DFT results

Calculations on the reaction AlFI(a) → AlF(a) + I(a) on Al-terminated γ-TiAl(110) with harmonic transition-state theory on rev-vdW-DF2 (remark: this method missed its lab check on barriers) yield a log10 of the forward rate coefficient in s⁻¹ at 200 °C of 10.0, a log10 of the forward rate coefficient in s⁻¹ at 300 °C of 10.5, a log10 of the forward rate coefficient in s⁻¹ at 400 °C of 10.9 and a log10 of the backward rate constant in site⁻¹ s⁻¹ at 300 °C and unit coverages of 12.0.
With harmonic transition-state theory on RPBE//rev-vdW-DF2, we obtain for the reaction MoOBr* → MoBr* + O* on Si-terminated Mo3Si(110) a log10 of the forward rate coefficient in s⁻¹ at 200 °C of 3.7, a log10 of the forward rate coefficient in s⁻¹ at 300 °C of 5.3, a log10 of the forward rate coefficient in s⁻¹ at 400 °C of 6.5 and a log10 of the backward rate constant in site⁻¹ s⁻¹ at 300 °C and unit coverages of 7.8.
Calculations on cleavage of chlorine from surface-bound SiClI, with SiI and Cl both staying adsorbed, on CoSi₂(111) terminated by silicon with harmonic transition-state theory on r²SCAN+rVV10//rev-vdW-DF2 (remark: the same calculation in rev-vdW-DF2 missed its lab check on barriers) yield a log10 of the forward rate coefficient in s⁻¹ at 200 °C of 4.9, a log10 of the forward rate coefficient in s⁻¹ at 300 °C of 6.3, a log10 of the forward rate coefficient in s⁻¹ at 400 °C of 7.3 and a log10 of the backward rate constant in site⁻¹ s⁻¹ at 300 °C and unit coverages of 4.2.
With harmonic transition-state theory on RPBE//rev-vdW-DF2, we obtain for the reaction CH2* → CH* + H* on Mo(110) a log10 of the forward rate coefficient in s⁻¹ at 200 °C of 11.2, a log10 of the forward rate coefficient in s⁻¹ at 300 °C of 11.4, a log10 of the forward rate coefficient in s⁻¹ at 400 °C of 11.5 and a log10 of the backward rate constant in site⁻¹ s⁻¹ at 300 °C and unit coverages of 4.9.